Computed values

LAK run on half-Heusler MgAuSn, r2SCAN-optimized geometry finished: average Fermi velocity = 11.5 ×10⁵ m/s
PBE0-D3(BJ) run on gas-phase reaction PdI2 → PdI + I finished: d(Pd-I) to the leaving ligand in the reactant = 2.460 Å, total Wiberg-Mayer bond index to the leaving ligand = 0.81, relaxed force constant of the breaking bond = 184 N/m, Σq_Bader over the atoms of the leaving ligand, reactant state = -0.08 e, bond snapping energy (electronic, unrelaxed fragments) = 202 kJ/mol
r2SCAN molecular dynamics run on α-quartz SiO2(0001) with 9.7 geminal silanols per nm², recoil ejection of Si(OH)2 from the surface, kick along the outward normal to the group Si(OH)2 as a whole, which has 2 Si-O bonds to the surface and whose Si lies 1.00 Å below the highest atom, 1.44 nm² cell at 0 K, one trajectory after a recoil of 17.04 eV (remark: may be off, as the trajectory didn't conserve energy well) finished: perpendicular kinetic energy E⊥ of Si(OH)₂ at 183.05 fs = 0.27 eV, perpendicular kinetic energy E⊥ of Si(OH)₂ at 254.7 fs = 0.30 eV, perpendicular kinetic energy E⊥ of Si(OH)₂ at 310.47 fs = 0.11 eV
rev-vdW-DF2 run on (102) RhSi surface (Pnma), outer planes as cut: Si/Rh/Si/RhSi at depths of 0.0/0.3/0.4/0.8 Å, axes: 5.6 × 3.1 × 6.4 Å (remark: not checked against measurements) finished: work function φ = 4.93 eV
r2SCAN+rVV10 run on clean W(110), reaction Hf(OtBu)4 → C16H35HfO4* + H* (by C-H scission; Hf(OtBu)4 = tetrakis(tert-butoxo)hafnium) at a full inhibitor layer of butanethiol (bound by BuSH → C4H9* + S* + ½ H2; 2.7 per nm²), lateral cell area: 1.48 nm² (remark: an unconfirmed saddle; the inhibitors move aside, over an unknown barrier) finished: QTAIM charge of the reacting W atom at the transition state = 0.38 e, QTAIM charge of the reacting C atom at the transition state = -0.28 e, QTAIM charge of the reacting H atom at the transition state = -0.21 e
transition-state theory on optB88-vdW//r2SCAN+rVV10 run on clean Ru(0001), tricarbonyl(1,3-cyclohexadiene)ruthenium adsorbed on a full inhibitor layer of butanethiol (bound by BuSH → C4H9S* + ½ H2; 5.7 per nm²), less one molecule per cell,, lateral cell area: 1.57 nm² (remark: not checked against measurements; with estimated vibrations) finished: log10 of the molecular desorption rate constant in s⁻¹ at 150 °C = 11.6, log10 of the molecular desorption rate constant in s⁻¹ at 250 °C = 12.8
LC-ωPBE-D3(BJ)/SMD//B3LYP-D4 run on H₂O₂ + GeH(OH)₂(SiH₃) reaction yielding H₂O + Ge(OH)₃(SiH₃) in water, in pure water, 1 M undissociated molecules, continuum solvation only (remark: checked against only a few measurements) finished: ΔG at 25 °C = -382.1 kJ/mol
PBEsol (partly with r2SCAN force constants) + T-matrix and Boltzmann transport run on zinc blende Ge₀.₅Si₀.₅, Sn_Ge center, ordered host, 1×10²⁰ defects per cm³ in charge state 0 (remark: the same calculation in r2SCAN missed its lab check; the real, disordered material conducts heat much less well) finished: avg. phonon-defect scattering rate (ΔIFC only, f = 0.5 THz) = 0.00088 ns⁻¹, avg. phonon-defect scattering rate (ΔIFC only, f = 1 THz) = 0.014 ns⁻¹, avg. phonon-defect scattering rate (ΔIFC only, f = 1.5 THz) = 0.097 ns⁻¹, avg. phonon-defect scattering rate (ΔIFC only, f = 2 THz) = 1.0 ns⁻¹, avg. phonon-defect scattering rate (ΔIFC only, f = 3 THz) = 17 ns⁻¹, avg. phonon-defect scattering rate (ΔIFC only, f = 4 THz) = 11 ns⁻¹
CCSD(T)//ωB97X-D3(BJ) run on the gas-phase dissociation PH2(OMe) → PH(OMe) + H (remark: not checked against measurements) finished: bond dissociation energy D_0 = 3.30 eV
rev-vdW-DF2//r2SCAN+rVV10 run on fluorinated α-Al₂O₃(0001) with a bridging F coverage of 15.3 per nm², in which 2.9 O per nm² have been replaced by 2 F each, removal of one surface atom as AlF3(g), lateral cell area of 1.37 nm² (remark: not checked against measurements; a rebuilt layer, which a real surface needn't reach; an upper bound) finished: lowest removal energy found among the sites, with any ligands supplied by the surface = 2.35 eV
r2SCAN+rVV10 run on bare a-InGaZnO₄, etch step *GaBr2 + HBr(g) → *GaBr2-Br + H (on 1 Br) (HBr splitting its H-Br bond; once the site has reacted with 2 HBr), at a site with one Ga that starts bonded to O at 1.86, O at 1.96, O at 2.01, O at 2.03 and Br at 2.36 Å, 1.16 nm² cell (remark: one patch of a glass that a learned potential made; the path only exchanges a proton, and ends with the molecule whole; the reference surface relaxed to a lower form; the site starts with other ligands than the equation's) finished: Ga-Br distance at the transition state (a bond that the reaction forms) = 3.33 Å, bromine–hydrogen separation in the transition state for the bond that breaks = 1.52 Å
r2SCAN+rVV10 run on clean Cu(111), reaction [CH3O3S]* + Ru(tmm)(CO)3 → [CH3O3S]Ru(tmm)(CO)2* + CO (Ru(tmm)(CO)3 = tricarbonyl(trimethylenemethane)ruthenium) at a full inhibitor layer of methanesulfonic acid (bound by MeSO3H → CH3SO3* + ½ H2; 5.4 per nm²), less one molecule per cell,, lateral cell area: 1.48 nm² (remark: the reference layer relaxed to a lower form) finished: dTS(Ru–O), reacting atoms = 2.72 Å, dTS(Ru–C), reacting atoms = 2.81 Å